Simulation summary

Calculations on TaTi2CoSi4 (Pmmm, No. 47) with PET-OMat-S (machine-learned potential) yield a mean atomic volume of 14 Å3/atom.
With HSE06@PBE, we obtain for Ga3AlP3As (Cm, No. 8) (+3% axial strain along [010] at fixed cross-section) a computed E_g (direct) of 2.039 eV.